[r²SCAN shifted to the HSE06 gap] Nd3TbP4O16 in Cm: refractive index at long wavelengths = 1.74, electronic permittivity = 3.02, refractive index at 589 nm = 1.75, birefringence at long wavelengths = 0.084, birefringence at 589 nm = 0.087, Abbe number = 68
[r²SCAN] InAgY2 in Fm-3m: electrons per atom (filled shells, In 5p) = 2.8, band centre from the Fermi level (filled shells, In 5p) = -1.85 eV